{"formula": "GeSiCSn", "sg": "No. 24", "case": "neutral germanium antisite on the tin site, supercell size: 32 atoms", "xc": "DFT-r2SCAN", "computed largest energy gap near the Fermi level [eV]": 0.645, "computed HOMO-LUMO gap [eV]": 0.645}
{"formula": "MgSnP", "case": "(10-11) slab, about 8 Å thick, orientation given in the ordered crystal's axes, with lead in place of the outermost tin", "xc": "DFT-PBEsol", "vacuum work function [eV]": 3.98}
{"formula": "Rb2AgRhCl6", "sg": "Fm-3m", "xc": "DFT-r2SCAN", "volume [Å3/atom]": 25.3}
{"formula": "TaWMo", "case": "(100) slab, ~13 Å thick, outermost Mo replaced by Co", "xc": "DFT-HSE06", "mean density of states in a window of roughly ±0.2 eV centred on EF [states/eV per atom]": 0.602}
{"formula": "AmP", "sg": "Fm-3m", "case": "(110) surface, 11.9 Å film", "xc": "HSEsol", "computed Eg [eV]": 0.00}
{"formula": "chalcopyrite zinc tin arsenide", "case": "platinum replacing tin, 1 of 8 replaced", "xc": "DFT-PBEsol", "remark": "doubtful", "ΔE_sub [eV]": 0.90}
{"formula": "Y5ZrN6", "sg": "No. 12", "xc": "DFT-PBEsol", "mean density of states in a window of roughly ±0.4 eV centred on EF [states/eV per atom]": 0.128}
{"formula": "Y2ScIn3Se6", "sg": "No. 12", "case": "(010) slab, film thickness 18.0 Å", "xc": "HISS", "remark": "doubtful: it includes the strain energy of another functional's geometry", "surface energy γ [J/m^2]": 0.65}
{"formula": "In3S4", "sg": "No. 2", "case": "neutral sulfur monovacancy (4-fold site), supercell size: 35 atoms", "xc": "DFT-r2SCAN", "mean density of states in a window of roughly ±0.4 eV centred on EF [states/eV per atom]": 0.148}
{"formula": "Zr4InC2S", "sg": "No. 187", "case": "(11-20) slab, film thickness 5.0 Å", "xc": "HISS", "mean density of states in a window of roughly ±0.2 eV centred on EF [states/eV per atom]": 0.496}
{"formula": "Zr2InN", "sg": "No. 194", "case": "selenium replacing nitrogen, 1 of 8 replaced", "xc": "DFT (LDA)", "mean density of states in a window of roughly ±0.4 eV centred on EF [states/eV per atom]": 0.448}
{"formula": "Pb5Sn3Te8", "sg": "No. 65", "case": "sodium replacing lead (site 3 of 3), 1 of 10 replaced", "xc": "MACE-MPA-0 (machine-learned potential)", "remark": "doubtful: the cells may differ in a second way, such as a distortion that only some of them made, so their differences needn't come from the stated change", "ΔE_sub [eV]": -0.77}